HSE gives Y6ZnSe5 in C2/m (remark: doubtful: it includes the strain energy of another functional's geometry) a formation energy of -1.75 eV/atom.

GGA-PBEsol predicts that the Ag-Cu compound Ag2Cu7 in C2/m has a formation energy of 0.06 eV/atom.

HSE gives Nb4Co2Ag in Cmmm a formation energy of 0.31 eV/atom.

rVV10 gives Ca4H2F2BrCl3 in Fmm2 a formation energy of -2.51 eV/atom.

r²SCAN gives Si2C3 in Cm a formation energy of 0.17 eV/atom.

r²SCAN gives Ag2CdGeS4 in Pna21 a formation energy of -0.47 eV/atom.

LDA gives Pb4Sr2I5Br7 in Pm (remark: doubtful: it includes the strain energy of another functional's geometry) a formation energy of -1.42 eV/atom.

r²SCAN gives scandium tungsten hafnium nitride (Sc3WHf3N8) in R-3m a formation energy of -1.83 eV/atom.

HSE gives Ag4Ca2Ba2Te3SF4 in I4mm a formation energy of -2.06 eV/atom.

MACE-MPA-0 (machine-learned potential) predicts that Ti2Hf2C3N in R-3m has a formation energy of -1.12 eV/atom.

HSE06+D3(BJ) gives zirconium tantalum tin selenide (ZrTaSnSe6) in Cm (remark: doubtful: it includes the strain energy of another functional's geometry) a formation energy of -0.90 eV/atom.

HSE06+D3(BJ) predicts that an isolated sheet of silver rhodium chloride (Ag2RhCl6) in R-3 (1 layer) (remark: doubtful: it includes the strain energy of another functional's geometry) has a formation energy of -0.52 eV/atom.